Cu (Fm-3m), substitutional-interstitial Ti-O pair (Ti on the Cu site), supercell size: 108 sites
functional: RPBE on rescaled r²SCAN geometries
remark: not checked against measurements
binding energy (of the most stable configuration found, positive if they attract): 1.313 eV